Computed values

rev-vdW-DF2 run on Si(100)-(2×1) surface made up of H–Si–Si–NH2 dimers with all NH2 groups on one side of the row, band of the bend of SiH bonded to three Si (8 modes per cell), 1.2 nm² cell (remark: not checked against measurements) finished: IR band intensity per simulation cell (electric field along the surface normal) = 1.4 km/mol
rev-vdW-DF2 run on (101) face of α-cristobalite SiO2 bearing 2.4 –OSi(CH3)3 and 2.4 –OH groups per square nanometer, band of the Si-O stretch of OH bonded to Si (mixed with the motion of the slab's own bonds; 4 modes per cell), 1.6 nm² cell (remark: not checked against measurements; one of several forms of this termination) finished: IR band intensity per simulation cell (electric field along the surface normal) = 27 km/mol